{"compound": "non-crystalline In–Ga–Zn oxide with [In]:[Ga]:[Zn] = 2:1:2", "system": "O atom (bonded to 1 In, 1 Ga and 1 Zn at 1.86 to 2.18 Å), defect-free, melt-quenched sample 4", "method": "r²SCAN with semicore states", "remark": "such values missed their lab check; a learned potential made the glass", "quadrupole coupling C_Q of ¹⁷O [MHz]": 4.63}
{"compound": "atomic Br on I-precovered Mo(110) (5.3 I/nm²)", "system": "surface cell area 1.12 nm²", "method": "r²SCAN+rVV10//rev-vdW-DF2", "remark": "the same calculation in rev-vdW-DF2 missed its lab check on clean surfaces; the layer rearranges into a higher form than its reference, and a lower one may exist", "adsorption energy (negative if bound) [eV]": -3.49, "change in adsorption energy from the clean surface (positive if weaker) [eV]": 0.75}
{"compound": "Cu(111) / Ir(111) heterojunction, both fcc", "system": "layers listed bottom to top, 13:12 commensurate supercell, up to 1.7% strain, close-packed directions misaligned by 16° between successive crystals", "method": "r²SCAN", "remark": "an idealized interface", "net Bader charge per area of the lower Cu [e/nm²]": 2.1, "net Bader charge per area of the upper Ir [e/nm²]": -2.1}
{"compound": "SiO2 on the polar planes of GaN", "system": "model's 7 Si atoms bonded to three O and one N in the amorphous SiO2 in a stack", "method": "PBEsol on HSE06 geometries", "remark": "atoms' shifts narrowly missed their lab check; one small model of the interface; the frozen core made Si's shifts 12% too large in test molecules", "mean initial-state Si 2p binding-energy shift (relative to the mean line inside the amorphous SiO2) [eV]": -0.19, "lowest initial-state Si 2p binding-energy shift (relative to the mean line inside the amorphous SiO2) [eV]": -0.70, "highest initial-state Si 2p binding-energy shift (relative to the mean line inside the amorphous SiO2) [eV]": 0.63}
{"compound": "M-phase (P21/c) ZrO2 (001) film with 7 layers of metal ions and vacuum on both sides", "system": "no adsorbates", "method": "LDA on r²SCAN+rVV10 geometries", "remark": "not checked against measurements", "surface energy (mean of both faces) [J/m²]": 1.84, "energy relative to the bulk monoclinic (P21/c) phase [meV per cation]": 440.9, "magnitude of the difference between its faces' vacuum levels [eV]": 0.02}
{"compound": "W in place of one Si atom 0.6 Å below the Si-terminated C54-TiSi2(111) surface", "system": "axes a < b < c", "method": "r²SCAN+rVV10 on rescaled rev-vdW-DF2 geometries", "remark": "the same calculation in rev-vdW-DF2 missed its lab check on pure metals; the clean surface is partly reconstructed", "substitution energy (W taken from solid W, Si returned to solid Si) [eV]": 2.80, "segregation energy (from the like site 4.4 Å deep, negative if this site is favored) [eV]": 0.79}
{"compound": "Cr on N's site in free-standing monolayer h-BN", "method": "HSE", "remark": "the spin is unsure; such sites, shapes and spins missed their lab check", "net spin moment (charge +1) [μB]": 4}
{"compound": "interface-adjacent O vacancy for o-Hf0.5Zr0.5O2(100) on a-SiO2", "system": "distance to interface 2 = 2.1 Å, in a-SiO2, Si coordination number 2", "method": "r²SCAN", "remark": "one site in one model; one charge is only metastable; the same calculation in HSE06 missed its lab check", "transition level above valence band of orthorhombic Hf0.5Zr0.5O2 (+1/0) [eV]": -0.09}
{"compound": "oxygen vacancy (V_O) in the vicinity of the Si4O5N2/Si(001) interface", "system": "0.8 Å into the amorphous Si4O5N2 from interface 1, total charge +1, reaction: among the atoms of Si-H-Si, a step that breaks Si-H and forms N-H", "method": "HISS + transition-state theory with a kT/h prefactor", "remark": "one path at one site in one model; a more direct path may be much lower; not checked against measurements", "log10 of the zero-point-corrected forward rate per second (at 125 °C)": -29.8, "log10 of the zero-point-corrected forward rate per second (at 400 °C)": -12.1, "log10 of the zero-point-corrected reverse rate per second (at 125 °C)": -8.7, "log10 of the zero-point-corrected reverse rate per second (at 400 °C)": 0.3}
{"compound": "aqueous conversion of [Sn(C2H3N3)(H2O)3]²⁺ (distorted seesaw, singlet, ligand bound by 1 ring N, protonated at ring N) to [Sn(C2H3N3)(H2O)4]²⁺ (square pyramidal, singlet, ligand bound by 1 ring N, protonated at ring N)", "system": "balanced by liquid water; ligand, in any protonation state: 1,2,4-triazole", "method": "ωB97M-V/SMD//B3LYP-D4 with no outer waters", "remark": "not checked against measurements", "standard Gibbs energy change at 25 °C [kJ/mol]": 7.5}
{"compound": "single Mo adatom on Ru(0001), with a quarter layer of O in hcp hollows (2×2)", "system": "unreacted on the surface", "method": "GGA-PBEsol", "remark": "the same calculation in r2SCAN+rVV10 missed its lab check; rests on an intact structure that is metastable against reacting with the surface", "binding energy against the free atom (positive if bound) [eV]": 4.78}
{"compound": "wurtzite GaN with 25% Sc on the cation sublattice", "system": "(0001)-oriented film at 0% biaxial strain, single Ga36Sc12N48 special quasirandom structure", "method": "LDA", "remark": "not checked against measurements", "static permittivity perpendicular to c (at fixed strain)": 10.66, "static permittivity along c (at fixed strain)": 12.82}